DFT results

Within DFT-r2SCAN, Ta2W2Ru (space group I4/mmm) is found to have a real part of the dielectric function at 633 nm of 8.2 and an imaginary dielectric function ε2(633 nm) of 30. Within DFT-r2SCAN, SrMg2ZnGe (space group I4mm) is found to have a real part of the dielectric function at 633 nm of -2.4 and an imaginary dielectric function ε2(633 nm) of 29. NdRhSi3 (space group I4mm) was studied in DFT-r2SCAN, where its real part of the dielectric function at 633 nm equals 0.26 and its imaginary dielectric function ε2(633 nm) equals 24. Zr6IrSn (space group Pm-3) was studied in DFT-r2SCAN, where its real part of the dielectric function at 633 nm equals -15 and its imaginary dielectric function ε2(633 nm) equals 30. Within DFT-r2SCAN, Ni2PtCu (space group I4/mmm) is found to have a real part of the dielectric function at 633 nm of -14 and an imaginary dielectric function ε2(633 nm) of 21. Al8C3N4 (space group R-3m) was studied in DFT-r2SCAN, where its real part of the dielectric function at 633 nm equals 4.9 and its imaginary dielectric function ε2(633 nm) equals 0.16. Mn2NiCuN (space group P4/mmm) was studied in DFT-r2SCAN, where its real part of the dielectric function at 633 nm equals 8.0 and its imaginary dielectric function ε2(633 nm) equals 15. Within DFT-r2SCAN, Fe3Co3Ge2 (space group Pmmm) is found to have a real part of the dielectric function at 633 nm of -1.3 and an imaginary dielectric function ε2(633 nm) of 25. LaRu2IrB2 (space group Cmmm) was studied in DFT-r2SCAN, where its real part of the dielectric function at 633 nm equals 3.6 and its imaginary dielectric function ε2(633 nm) equals 17. Y6C2Bi3 (space group I4/mmm) was studied in r²SCAN+rVV10, where its real part of the dielectric function at 633 nm equals 11 and its imaginary dielectric function ε2(633 nm) equals 9.1. BaPt2Sn2 (space group P4/nmm) was studied in DFT-r2SCAN, where its real part of the dielectric function at 633 nm equals -11 and its imaginary dielectric function ε2(633 nm) equals 14. Sc2Rh5GaB2 (space group P4/mbm) was studied in DFT-r2SCAN, where its real part of the dielectric function at 633 nm equals 5.9 and its imaginary dielectric function ε2(633 nm) equals 20. CsCl-type ThBi was studied in r²SCAN+rVV10, where its real part of the dielectric function at 633 nm equals 18 and its imaginary dielectric function ε2(633 nm) equals 19. Sc3IrGa3Ge2 (space group P-62m) was studied in DFT-r2SCAN, where its real part of the dielectric function at 633 nm equals 16 and its imaginary dielectric function ε2(633 nm) equals 21. Within DFT-r2SCAN, Pt9Ga3B4 (space group P-62c) is found to have a real part of the dielectric function at 633 nm of 7.3 and an imaginary dielectric function ε2(633 nm) of 18. NbAs (space group Cmcm) was studied in DFT-r2SCAN, where its real part of the dielectric function at 633 nm equals 5.4 and its imaginary dielectric function ε2(633 nm) equals 22. Within DFT-r2SCAN, BaPt2InGa (space group P4/nmm) is found to have a real part of the dielectric function at 633 nm of -9.3 and an imaginary dielectric function ε2(633 nm) of 15. Sc2Zr3Si4 (space group P21/c) was studied in DFT-r2SCAN, where its real part of the dielectric function at 633 nm equals 4.7 and its imaginary dielectric function ε2(633 nm) equals 17. Zr2TaAg (space group Pmmm) was studied in DFT-r2SCAN, where its real part of the dielectric function at 633 nm equals -3.7 and its imaginary dielectric function ε2(633 nm) equals 25. MgPt2Ge (space group Cmcm) was studied in DFT-r2SCAN, where its real part of the dielectric function at 633 nm equals -3.1 and its imaginary dielectric function ε2(633 nm) equals 18. Within DFT-r2SCAN, Ca6Pd5 (space group Immm) is found to have a real part of the dielectric function at 633 nm of -10 and an imaginary dielectric function ε2(633 nm) of 8.5. Within DFT-r2SCAN, Hf3Pd (space group P4/mmm) is found to have a real part of the dielectric function at 633 nm of -8.9 and an imaginary dielectric function ε2(633 nm) of 28. Mg6Cu2Zn (space group Immm) was studied in DFT-r2SCAN, where its real part of the dielectric function at 633 nm equals -28 and its imaginary dielectric function ε2(633 nm) equals 15. Sr2Ir3ZnGe4 (space group P-4m2) was studied in DFT-r2SCAN, where its real part of the dielectric function at 633 nm equals -6.9 and its imaginary dielectric function ε2(633 nm) equals 10. Within DFT-r2SCAN, NbNiP2 (space group Pnma) is found to have a real part of the dielectric function at 633 nm of 5.5 and an imaginary dielectric function ε2(633 nm) of 18. Within DFT-r2SCAN, ZrAu8 (space group I4/mmm) is found to have a real part of the dielectric function at 633 nm of -7.2 and an imaginary dielectric function ε2(633 nm) of 11. Sc2ZnIn (space group P4/mmm) was studied in DFT-r2SCAN, where its real part of the dielectric function at 633 nm equals -0.04 and its imaginary dielectric function ε2(633 nm) equals 21. CaCuSn3 (space group Cmmm) was studied in DFT-r2SCAN, where its real part of the dielectric function at 633 nm equals -1.6 and its imaginary dielectric function ε2(633 nm) equals 23. YRhSi (space group P4/nmm) was studied in DFT-r2SCAN, where its real part of the dielectric function at 633 nm equals 1.2 and its imaginary dielectric function ε2(633 nm) equals 16. Sc6MnIn2 (space group P-62m) was studied in DFT-r2SCAN, where its real part of the dielectric function at 633 nm equals 0.94 and its imaginary dielectric function ε2(633 nm) equals 13. Within DFT-r2SCAN, Ca3ScAg4 (space group P4/mmm) is found to have a real part of the dielectric function at 633 nm of -8.2 and an imaginary dielectric function ε2(633 nm) of 8.3. Within DFT-r2SCAN, MgTiRh2 (space group P4/mmm) is found to have a real part of the dielectric function at 633 nm of 1.2 and an imaginary dielectric function ε2(633 nm) of 18.